DFT results

FePt12Y3 (P4/mmm) | r2SCAN | magnetization M: 0.00 μB per atom
Cs3Rb2US6 (C2/m) | r²SCAN+rVV10 | magnetization M: 0.08 μB per atom
MnNi2Te3 (P2_1/m) | r²SCAN+rVV10 | magnetization M: 0.42 μB per atom
AgS5Sr2U (Cmc2_1) | r²SCAN+rVV10 | magnetization M: 0.00 μB per atom
CaEuRh2Sn4 (Amm2) | r2SCAN | magnetization M: 0.00 μB per atom
YMgFe (Cmcm) | r2SCAN | magnetization M: 0.00 μB per atom
ScHfInGa (P4mm) | r2SCAN | magnetization M: 0.15 μB per atom
CsCoCl3·2H2O (Pcca) | r²SCAN+U | magnetization M: 0.00 μB per atom